Simulation summary

[HSE06] α-Bi2Te3, F_i defect: d_min(F–Bi), q = +1 = 2.25 Å